Computed values

At the r²SCAN+rVV10 level, the short-circuited RuO2(100)/Pca2_1-Hf0.5Zr0.5O2(001)/RuO2(100) heterostructure with each electrode terminated by its O plane (8 cation planes thick, ordered alloy, rutile RuO2 strained to fit the film, abrupt single-domain model, polarization counted from cubic fluorite, with 1 O added for each outermost cation at its top interface, polarized away from the top interface, at the interface that the polarization points toward) (remark: not checked against measurements; the film reconstructed here) shows an areal density of contacts from the film's O to the electrode's Ru of 7.6 per nm², a shortest length of contacts from the film's O to the electrode's Ru of 1.85 Å, a mean length of contacts from the film's O to the electrode's Ru of 2.00 Å, an areal density of contacts from the film's Hf to the electrode's O of 5.0 per nm², a shortest length of contacts from the film's Hf to the electrode's O of 2.04 Å and a mean length of contacts from the film's Hf to the electrode's O of 2.10 Å.
At the r²SCAN+rVV10 level, a ferroelectric o-phase (Pca21) Hf0.5Zr0.5O2 (111) layer between two grounded Ru (0001) contacts (6 cation planes thick, ordered alloy, hcp Ru strained to fit the film, abrupt single-domain model, polarization counted from cubic fluorite, with Sn in place of all the outermost cations at its top interface, polarized toward the top interface, at the interface that the polarization points toward) (remark: not checked against measurements) shows an areal density of contacts from the film's O to the electrode's Ru of 15.5 per nm², a shortest length of contacts from the film's O to the electrode's Ru of 2.03 Å, a mean length of contacts from the film's O to the electrode's Ru of 2.10 Å, an areal density of contacts from the film's Sn to the electrode's Ru of 19.9 per nm², a shortest length of contacts from the film's Sn to the electrode's Ru of 2.65 Å and a mean length of contacts from the film's Sn to the electrode's Ru of 3.12 Å.
At the r²SCAN+rVV10 level, a ferroelectric o-phase (Pca21) ZrO2 (111) layer between two grounded Ru (0001) contacts (6 cation planes thick, hcp Ru strained to fit the film, abrupt single-domain model, polarization counted from cubic fluorite, with 1/2 O removed and 1/2 F added for each outermost cation at its top interface, polarized toward the top interface, at the interface that the polarization points away from) (remark: not checked against measurements) shows an areal density of contacts from the film's O to the electrode's Ru of 10.9 per nm², a shortest length of contacts from the film's O to the electrode's Ru of 1.98 Å, a mean length of contacts from the film's O to the electrode's Ru of 2.17 Å, an areal density of contacts from the film's Zr to the electrode's Ru of 32.8 per nm², a shortest length of contacts from the film's Zr to the electrode's Ru of 2.95 Å and a mean length of contacts from the film's Zr to the electrode's Ru of 3.44 Å.